Simulation summary

Task: estimate the HSE result for an Y3Au5(10-10) slab (P-62m, #189) (t_film = 6.3 Å).
Answer: theoretical band gap 0.00 eV

Task: estimate the r²SCAN result for an ordered In0.4Ga0.6As0.4Sb0.6(100) slab (Imm2, #44) (t_film = 6.5 Å).
Answer: ionization energy 4.74 eV

Task: estimate the HSE result for a CaAgAsO4(100) slab (I-4, #82) (t_film = 5.6 Å).
Answer: ionization energy 7.37 eV

Task: estimate the HSE result for La2Cu2Ga (P4/mbm, #127).
Answer: density of states within about 0.4 eV of the Fermi level 0.587 states/eV per atom

Task: estimate the r²SCAN result for an ordered Hg0.2Zn0.8S0.8Se0.2(100) slab (Imm2, #44) (t_film = 3.9 Å).
Answer: mean distance to the nearest neighbour 2.286 Å, distance between the film's outermost nuclei 2.687 Å and shortest distance between two atoms 2.238 Å

Task: estimate the r2SCAN+D3(BJ) result for ordered PdTeSe0.5S0.5 (P3m1, #156).
Answer: density of states within about 0.2 eV of the Fermi level 0.387 states/eV per atom

Q: What does r²SCAN give for an ordered Mg2.5Zn0.5Ag2(101) slab (P4/mmm, #123) (t_film = 9.8 Å)?
A: The theoretical band gap is 0.00 eV.

Task: estimate the r²SCAN result for Ga substituting for Co in Ru3CoAl4 (P4/mmm) (1 in 4).
Answer: lattice constant a 2.990 Å, lattice constant c 11.69 Å, mean distance from the doped site to its 8 nearest neighbours 2.671 Å and change in volume per atom 1.866 %

Task: estimate the SevenNet-l3i5 (machine-learned potential) result for neutral v_Zr (site 1 of 3) in Zr8NO3 (C2/m, #12) (36-atom simulation cell, with respect to the elemental phases).
Answer: formation energy 1.59 eV

Q: What does r2SCAN+rVV10 give for Pt substituting for Cu in 2H-ScCuO2 (P63/mmc) (1 in 8)?
A: The net spin moment of the cell is 1 μB and the largest spin moment on one atom is 0.255 μB.

Task: estimate the r²SCAN result for Ca3Pt6B2Si (C2/m, #12).
Answer: density of states within about 0.4 eV of the Fermi level 0.320 states/eV per atom

Task: estimate the PBEsol+D3(BJ) result for As2SSe2 (R-3m, #166).
Answer: shear modulus (Hill average) 39.55 GPa, Young's modulus (Hill average) 97.17 GPa, elastic constant C11 138.1 GPa, elastic constant C12 31.93 GPa, elastic constant C13 36.91 GPa and elastic constant C33 71.87 GPa